{"formula": "gaseous Li(dmp)", "case": "dmp: 3-dimethylaminopropyl", "xc": "PBE0-D3(BJ)", "dipole moment [D]": 5.27, "HOMO energy [eV]": -4.24, "computed HOMO-LUMO gap [eV]": 3.63, "zero-point energy [kJ/mol]": 437.0, "standard entropy at 298 K [J/(mol K)]": 369, "harmonic wavenumber of the strongest infrared band [cm-1]": 2987}
{"formula": "gaseous SiClBr2", "case": "name: dibromochlorosilyl radical", "xc": "ωB97M-V without VV10//ωB97X-D3(BJ)", "dipole moment [D]": 0.56}
{"formula": "gaseous RhH(CH3O)(acac)(CO)", "case": "acac: acetylacetonate", "xc": "ωB97X-D3(BJ)", "remark": "a species has a lower, rearranged form", "dipole moment [D]": 4.29}
{"formula": "gaseous Al(SiMe3)Cl", "case": "name: chloro(trimethylsilyl)aluminium", "xc": "ωB97M-V without VV10//ωB97X-D3(BJ)", "dipole moment [D]": 2.61}
{"formula": "gaseous Rh(CH3NC(CH2)NCH3)(CO)2", "xc": "ωB97X-D3(BJ)", "dipole moment [D]": 3.53}
{"formula": "gaseous CFI3", "case": "name: fluorotriiodomethane", "xc": "ωB97M-V without VV10//ωB97X-D3(BJ)", "dipole moment [D]": 0.80}
{"formula": "gaseous Zn(tBu)", "case": "name: (tert-butyl)zinc", "xc": "ωB97M-V without VV10//ωB97X-D3(BJ)", "dipole moment [D]": 0.66}
{"formula": "gaseous Rh(CO)", "case": "name: carbonylrhodium", "xc": "ωB97M-V without VV10//ωB97X-D3(BJ)", "dipole moment [D]": 3.10}
{"formula": "gaseous Ru(cyclo[CH2CHCHCHCHCH])(C6H6)", "xc": "ωB97X-D3(BJ)", "dipole moment [D]": 1.59}
{"formula": "gaseous CoCp(CO)", "xc": "ωB97X-D3(BJ)", "dipole moment [D]": 1.00}
{"formula": "an isolated pair of neutral Sc and Cr atoms", "case": "lowest electronic state found, positive if the Cr end is positive", "xc": "scalar-relativistic r²SCAN", "dipole moment (1.1 Å apart) [D]": 0.47, "dipole moment (1.2 Å apart) [D]": 0.01, "dipole moment (1.3 Å apart) [D]": -0.47, "dipole moment (1.4 Å apart) [D]": -2.92, "dipole moment (1.5 Å apart) [D]": -2.77, "dipole moment (1.6 Å apart) [D]": -2.68}
{"formula": "gaseous Mo(NEt2)6", "xc": "PBE0-D3(BJ)", "remark": "a species has a lower, rearranged form", "dipole moment [D]": 0.08, "HOMO energy [eV]": -5.27, "computed HOMO-LUMO gap [eV]": 3.64, "zero-point energy [kJ/mol]": 2210.0, "standard entropy at 298 K [J/(mol K)]": 960, "harmonic wavenumber of the strongest infrared band [cm-1]": 3054}